The Ca-Ga pair (Ca_Al–Ga_Al) in α-aluminium oxide (R-3c) (charge 0, spin 1/2, about C1 symmetry, nucleus: O with 2 Al at 1.87 to 1.93 Å, 1 Ga at 1.93 Å and 1 Ca at 2.15 Å, 2.18 Å from the atom with the most spin) was studied in HSE06, where its net p spin on the atom (in its PAW sphere) equals 0.315 electrons.
Within HSE06, the Al-Al pair (Al_Hf–Al_Hf) in HfZrO4 (hafnium zirconate) (Pc) (polar orthorhombic phase, Hf and Zr in alternate (001) planes, charge -1, spin 1/2, about C1 symmetry, nucleus: O with 1 Al at 1.86 Å and 1 Zr at 2.22 Å, with the most spin) (remark: this charge is never the stable one) is found to have a net p spin on the atom (in its PAW sphere) of 0.607 electrons.
Within HSE06, Mg on Hf's site next to W on Hf's site in monoclinic HfO2 (P21/c) (charge +1, spin 1/2, about C1 symmetry, nucleus: O with 3 Hf at 2.03 to 2.14 Å, 2.79 Å from the atom with the most spin) (remark: this charge is never the stable one) is found to have a net p spin on the atom (in its PAW sphere) of 0.033 electrons.